Computed values

Calculations on TiSi₂O₆ [C2/c] with r²SCAN yield an aa component of the lattice thermal conductivity tensor at 300 K (BTE with r2SCAN force constants) of 9.00 W/(m K), a phonon thermal conductivity along b at 300 K from r²SCAN Boltzmann transport calculations of 9.04 W/(m K), a c-axis phonon thermal conductivity κ_ph at T = 300 K (Boltzmann transport equation, r²SCAN meta-GGA) of 13.99 W/(m K), a MFP below which phonons contribute 50% of κ_lat at 300 K (r²SCAN, BTE) of 33.0 nm, an isotope-pure κ_ph at T = 300 K, averaged over directions (BTE, r2SCAN) of 10.72 W/(m K) and a 4ph scattering rate Γ_4ph normalised by the total rate for heat-carrying modes at 300 K (BTE with r2SCAN force constants) of 11.3 %.
With r²SCAN, we obtain for Rb₁₀Cu₂Cd₃Sn₃Sb₂ [Cmcm] an aa component of the lattice thermal conductivity tensor at 300 K (BTE with r2SCAN force constants) of 0.47 W/(m K), a phonon thermal conductivity along b at 300 K from r²SCAN Boltzmann transport calculations of 0.36 W/(m K), a c-axis phonon thermal conductivity κ_ph at T = 300 K (Boltzmann transport equation, r²SCAN meta-GGA) of 0.48 W/(m K), a MFP below which phonons contribute 50% of κ_lat at 300 K (r²SCAN, BTE) of 13.7 nm, an isotope-pure κ_ph at T = 300 K, averaged over directions (BTE, r2SCAN) of 0.44 W/(m K) and a 4ph scattering rate Γ_4ph normalised by the total rate for heat-carrying modes at 300 K (BTE with r2SCAN force constants) of 16.0 %.